## La5Au2Sn (space group I4/mcm, No. 140)
PBE results
maximum local magnetic moment: 0.05 Bohr magnetons
magnetic polarization J: 0.03 T
magnitude of the spin polarization at the Fermi level: 1 %

## KTl2MoF6 (space group Fm-3m, No. 225)
PBE results
maximum local magnetic moment: 1.68 Bohr magnetons
magnetic polarization J: 0.00 T
E(lowest non-FM order) − E(FM): 0.0 meV per magnetic atom

## RbVMoCl6 (space group P-6c2)
r2SCAN+U+rVV10 results
remark: the magnetic order is undecided
maximum local magnetic moment: 2.48 Bohr magnetons
magnetic polarization J: 0.00 T
E(lowest non-FM order) − E(FM): -4 meV per magnetic atom

## Li4FeCr3O8 (space group P-4m2, No. 115)
PBE+U results
maximum local magnetic moment: 3.84 Bohr magnetons
magnetic polarization J: 0.00 T
E(lowest non-FM order) − E(FM): -94 meV per magnetic atom